Calculated properties

| compound | case | theory | remark | adlayer thickness from the outermost atom of the uncoated surface to that of the adsorbates, disregarding hydrogen [Å] |
|---|---|---|---|---|
| clean Ta(110) | ordered monolayer of the sulfonic acid C6H6O3S (R-SO3H → RSO3* + ½ H2, R = phenyl), 5.21 molecules per nm², 2 per cell | rev-vdW-DF2 | this kind of calculation missed its lab check; a packing with broken molecules is lower, so the layer may not last | 7.3 |
| bare AlN(101̄0) surface | ordered monolayer of the phosphonic acid C11H23O3P (R-PO(OH)2 → RPO3H* + H*, R = undec-10-enyl, H* on a surface anion), 2.59 molecules per nm², 2 per cell | rev-vdW-DF2 | this kind of calculation missed its lab check; protons moved, so the layer isn't quite the equation's product | 9.5 |
| bare Al(111) | ordered monolayer of the carboxylic acid C7HF5O2 (R-COOH → RCOO* + ½ H2, R = pentafluorophenyl), 3.63 molecules per nm², 2 per cell | rev-vdW-DF2 | this kind of calculation missed its lab check | 8.3 |
| bare TiN(100) surface | ordered monolayer of the phosphonic acid C18H39O3P (R-PO(OH)2 → RPO3H* + ½ H2, R = octadecyl), 4.48 molecules per nm², 2 per cell | rev-vdW-DF2 | this kind of calculation missed its lab check | 21.0 |